Formula & Symmetry & Case & Theory & Remark & Surface formation energy [J m⁻²] & measured \\
\hline
A15 Mo3Ga & Pm-3n & (310) surface & r2SCAN & - & 2.93 & - \\
AcHf2N3 & P-3m1 & (01-11) surface & r2SCAN & - & 1.16 & - \\
orthorhombic tin monosulfide & Pnma & (0 1 1) facet & r2SCAN+rVV10 & - & 0.41 & - \\
Ca3 O7 Zr2 & Cmcm & (3 1 1) facet & r2SCAN & - & 1.27 & - \\
La1 Mo1 O4 & P2$_1$/c & (0 2 1) facet & r2SCAN+rVV10 & may be polar & 1.01 & - \\
S3 Sb4 & R$\bar{3}$m & (11$\bar{2}$6) facet & r2SCAN+D4 & perhaps lowered by a distortion & 0.41 & - \\
AgMn3Cl8 & C2/m & (111) surface & r2SCAN+rVV10 & - & 0.22 & - \\
TlBiP2Se6 & P21/c & (101) surface & r2SCAN+rVV10 & - & 0.30 & - \\
Co5 Mg1 Ti4 & P4/mmm & (1 1 0) facet & r2SCAN & - & 2.24 & - \\
GaP (gallium phosphide) & - & (3 3 1) facet & r2SCAN+rVV10 & may be polar & 1.38 & GaP (F-43m): surface energy = 2 J/m² (single crystal, (111) face, indentation bend fracture) \\
N2 W1 Y1 & Pnma & (1 1 0) facet & r2SCAN+rVV10 & - & 2.52 & - \\
Nb1 O3 Pb1 & Imma & (1 1 2) facet & r2SCAN & - & 0.59 & - \\